ordered Mg₀.₂₅Cd₀.₂₅Zn₀.₅S (P3m1) | PET-OMat-S+D3(BJ) (machine-learned potential) | elastic constant C44: 19.88 GPa | Poisson's ratio (Hill average): 0.342
TaW8 (I4/mmm) | EAM (force field) | elastic constant C44: 150.7 GPa | Poisson's ratio (Hill average): 0.288 | longitudinal speed of sound in a polycrystal: 5.060 km/s | transverse speed of sound in a polycrystal: 2.763 km/s | elastic Debye temperature: 363.8 K
Y₄AsTe₃ (I4/mmm) | PET-OMat-S (machine-learned potential) | elastic constant C44: 13.56 GPa | Poisson's ratio (Hill average): 0.309 | longitudinal speed of sound in a polycrystal: 4.039 km/s | transverse speed of sound in a polycrystal: 2.122 km/s | elastic Debye temperature: 231.6 K
Al₂B₅N₇ (R3m) | PET-OMat-S (machine-learned potential) | elastic constant C44: 175.4 GPa | Poisson's ratio (Hill average): 0.197 | Vickers hardness (empirical estimate): 32.61 GPa
CoNi3Cu2 (P-3m1) | PET-OMat-S (machine-learned potential) | elastic constant C44: 63.92 GPa | Poisson's ratio (Hill average): 0.309 | longitudinal speed of sound in a polycrystal: 5.579 km/s | transverse speed of sound in a polycrystal: 2.933 km/s | elastic Debye temperature: 437.6 K
Hf₂Nb₂TiC₅ (R-3m) | PET-OMAD-S (machine-learned potential) | elastic constant C44: 192.9 GPa | Poisson's ratio (Hill average): 0.229
Ta₂Nb₂CN (P3m1) | PET-MAD-S 1.6 (machine-learned potential) | elastic constant C44: 53.84 GPa | Poisson's ratio (Hill average): 0.351 | longitudinal speed of sound in a polycrystal: 5.341 km/s | transverse speed of sound in a polycrystal: 2.559 km/s | elastic Debye temperature: 357.4 K
Fe₄Co₃Pd (I4/mmm) | PET-OMat-S (machine-learned potential) | elastic constant C44: 103.1 GPa | Poisson's ratio (Hill average): 0.348 | longitudinal speed of sound in a polycrystal: 5.384 km/s | transverse speed of sound in a polycrystal: 2.599 km/s | elastic Debye temperature: 378.3 K
Ta3Mo2 (I4/mmm) | EAM (force field) | elastic constant C44: 95.06 GPa | Poisson's ratio (Hill average): 0.328 | longitudinal speed of sound in a polycrystal: 4.719 km/s | transverse speed of sound in a polycrystal: 2.389 km/s | elastic Debye temperature: 310.2 K
TiTa₂NbC₄ (P4mm) | PET-OMAD-S (machine-learned potential) | elastic constant C44: 121.8 GPa | Poisson's ratio (Hill average): 0.263 | longitudinal speed of sound in a polycrystal: 6.872 km/s | transverse speed of sound in a polycrystal: 3.899 km/s | elastic Debye temperature: 585.2 K
Sr₂Mg₆Zn₃ (P-62m) | MACE-MPA-0 (machine-learned potential) | elastic constant C44: 19.42 GPa | Poisson's ratio (Hill average): 0.307 | longitudinal speed of sound in a polycrystal: 3.943 km/s | transverse speed of sound in a polycrystal: 2.079 km/s | elastic Debye temperature: 233.0 K
Ca4Al2N (I41/amd) | PET-OMAD-S (machine-learned potential) | elastic constant C44: 39.62 GPa | Poisson's ratio (Hill average): 0.196 | longitudinal speed of sound in a polycrystal: 6.393 km/s | transverse speed of sound in a polycrystal: 3.931 km/s | elastic Debye temperature: 452.6 K